DFT results

[GW (G0W0 from r²SCAN)] Rb2NaIrO6 in Fm-3m: calculated smallest direct gap = 1.736 eV, optical transition energy (median) = 3.317 eV
[PBEsol] Sr2Ni2GaGe in P4mm (remark: without LO-TO splitting): highest optical phonon frequency at Γ = 232 cm-1
[PBEsol] Mo2Ir in P-6m2: D(E) averaged from about 0.2 eV below to about 0.2 eV above EF = 0.856 states/eV per atom
[r²SCAN+rVV10] VFeO3 in R3c: mean atomic volume = 9.9 Å3/atom